{"formula": "K2PbNpCl8", "sg": "P2/m, #10", "xc": "r2SCAN+U", "magnetic polarization J [T]": 0.085}
{"formula": "V5Se2S6", "sg": "C2/m, #12", "xc": "r²SCAN", "magnetic polarization J [T]": 0.44}
{"formula": "BaCd2F7", "sg": "I4/mmm, #139", "xc": "r²SCAN", "magnetic polarization J [T]": 0.085, "spin polarisation at the Fermi level [%]": -100}
{"formula": "Mn4PaSnS8", "sg": "R3m, #160", "xc": "r²SCAN", "magnetic polarization J [T]": 0.35, "spin polarisation at the Fermi level [%]": -32}
{"formula": "Ca2MgNpO6", "sg": "P2_1/c, #14", "xc": "r2SCAN+U", "magnetic polarization J [T]": 0.092}
{"formula": "Sr2CePuO6", "sg": "P2_1/c, #14", "xc": "r²SCAN", "magnetic polarization J [T]": 0.29}
{"formula": "Cs2PaU3O12", "sg": "R-3m, #166", "xc": "r²SCAN", "magnetic polarization J [T]": 0.033, "spin polarisation at the Fermi level [%]": 100}
{"formula": "C18H12CrN3O2", "sg": "P-1, #2", "xc": "r2SCAN+rVV10", "magnetic polarization J [T]": 0.033}
{"formula": "Zn2MnAl3S8", "sg": "R-3m, #166", "xc": "r²SCAN", "magnetic polarization J [T]": 0.18, "spin polarisation at the Fermi level [%]": 100}
{"formula": "AgMnCrCl6", "sg": "P-31c, #163", "xc": "r2SCAN+U", "magnetic polarization J [T]": 0.46}
{"formula": "Sr2Ca6IrPd", "sg": "Fm-3m, #225", "xc": "r²SCAN", "magnetic polarization J [T]": 0.041}
{"formula": "Sc13Ga2", "sg": "P-1, #2", "xc": "r²SCAN", "magnetic polarization J [T]": 0.024, "spin polarisation at the Fermi level [%]": 0.0}
{"formula": "RaPu(PO4)2", "sg": "C2/c", "xc": "r2SCAN+U", "magnetic polarization J [T]": 0.29}
{"formula": "NaTl2PuF6", "sg": "C2/m, #12", "xc": "r²SCAN", "magnetic polarization J [T]": 0.32}
{"formula": "AlNb4Te4Se4", "sg": "F-43m, #216", "xc": "r2SCAN+rVV10", "magnetic polarization J [T]": 0.035}
{"formula": "NaCaUCl6", "sg": "P-31c", "xc": "r2SCAN+U", "magnetic polarization J [T]": 0.13}
{"formula": "FePd9Sn2", "sg": "P4/mmm, #123", "xc": "r²SCAN", "magnetic polarization J [T]": 0.30, "spin polarisation at the Fermi level [%]": -27}
{"formula": "BaCdIO6", "sg": "P312, #149", "xc": "r²SCAN", "magnetic polarization J [T]": 0.078, "spin polarisation at the Fermi level [%]": -100}
{"formula": "Ni5IrZn2", "sg": "P-1", "xc": "r²SCAN", "magnetic polarization J [T]": 0.37, "spin polarisation at the Fermi level [%]": -54}
{"formula": "Y10Ga3As3", "sg": "P-62m", "xc": "r²SCAN", "magnetic polarization J [T]": 0.038, "spin polarisation at the Fermi level [%]": -10}
{"formula": "Cr2MnRu", "sg": "Pmmm, #47", "xc": "r²SCAN", "magnetic polarization J [T]": 0.67, "spin polarisation at the Fermi level [%]": 86}
{"formula": "Sr3EuHf4O12", "sg": "Pm, #6", "xc": "r²SCAN", "magnetic polarization J [T]": 0.30}
{"formula": "AmAgZnP2", "sg": "P3m1, #156", "xc": "r²SCAN", "magnetic polarization J [T]": 0.72, "spin polarisation at the Fermi level [%]": 79}
{"formula": "KLi2VCl6", "sg": "R-3, #148", "xc": "r2SCAN+U+rVV10", "magnetic polarization J [T]": 0.096}